| Formula | Symmetry | Case | Method | Remark | Theoretical EP at the smallest direct gap [eV] |
|---|---|---|---|---|---|
| KSc₂InSe₄ (potassium scandium indium selenide) | P2/m | gap: HSE06, wavelength: 589, thickness: 500 | r2SCAN | - | 0.37 |
| CaLu2O4 | Fd-3m | gap: HSE06, wavelength: 589, thickness: 500 | r2SCAN | - | 5.07 |
| rock-salt BaO | Fm-3m | gap: G0W0, wavelength: 589, thickness: 500 | r2SCAN | - | 0.00 |
| Cs₂O (cesium oxide) | P2₁/c | gap: HSE06, wavelength: 405, thickness: 500 | r²SCAN+rVV10 | - | 0.00 |
| orthorhombic Br₃CsPb | - | gap: HSE06, wavelength: 589, thickness: 500 | r²SCAN+rVV10 | - | 0.00 |
| AsBaLiP₆ | P2₁/m | gap: HSE06, wavelength: 589, thickness: 500 | r2SCAN | - | 0.00 |
| CdAs₂ (cadmium arsenide) | Pna2₁ | gap: HSE06, wavelength: 589, thickness: 500 | r²SCAN+rVV10 | - | 1.80 |
| Br₃Lu₃S₂Te | P2₁/m | gap: HSE06, wavelength: 589, thickness: 500 | r²SCAN+D4 | - | 0.00 |
| K₂P₂S₆ | Immm | gap: HSE06, wavelength: 589, thickness: 500 | r²SCAN+rVV10 | - | 0.00 |
| Cs2SnI2Br4 | I4/mmm | gap: G0W0, wavelength: 450, thickness: 500 | r²SCAN+rVV10 | - | 0.00 |
| LiSrP (lithium strontium phosphide) | P6₃/mmc | gap: G0W0, wavelength: 589, thickness: 500 | r2SCAN | - | 4.49 |
| TmAgTe₂ (thulium silver telluride) | P3m1 | gap: HSE06, wavelength: 589, thickness: 500 | PBE | 4f levels left out | 6.03 |
| Na₂Pd₄Pt₃S₈ (sodium palladium platinum sulfide) | Immm | gap: HSE06, wavelength: 2000, thickness: 500 | r²SCAN+rVV10 | - | 0.00 |
| CsScHfO4 | P-1 | gap: HSE06, wavelength: 589, thickness: 500 | r2SCAN | - | 0.83 |
| KLi2TaO4 | Ama2 | gap: HSE06, wavelength: 589, thickness: 500 | r2SCAN | - | 0.03 |
| KCuHfSe₃ (potassium copper hafnium selenide) | Cmcm | gap: HSE06, wavelength: 589, thickness: 500 | r²SCAN+rVV10 | - | 0.19 |
| Br₂Cl₂RbTl₃ | R3̄m | gap: HSE06, wavelength: 589, thickness: 500 | r²SCAN+rVV10 | - | 2.45 |
| Mg2ZnP2 | P-3m1 | gap: HSE06, wavelength: 589, thickness: 500 | r2SCAN | - | 0.00 |
| O₂₃S₆Sc₄ | P1 | gap: HSE06, wavelength: 589, thickness: 500 | r2SCAN | - | 0.02 |
| CaPt(CN)2 | C2/m | gap: HSE06, wavelength: 589, thickness: 500 | r2SCAN | - | 1.08 |
| CsLiCd₃O₄ (cesium lithium cadmium oxide) | Cm | gap: HSE06, wavelength: 450, thickness: 500 | r2SCAN | - | 0.09 |
| Br₃HfN₃Ti₂ | Pmmn | gap: HSE06, wavelength: 589, thickness: 500 | r²SCAN+D3 | - | 0.00 |
| orthorhombic GaLiS₂ | - | gap: G0W0, wavelength: 589, thickness: 500 | r²SCAN+rVV10 | - | 3.18 |